First-principles data

* alpha-VIr, uniaxial [010] strain of +1.2%: SG4 (remark: without LO-TO splitting) highest phonon wavenumber at q = 0 (without LO–TO splitting) 341 cm⁻¹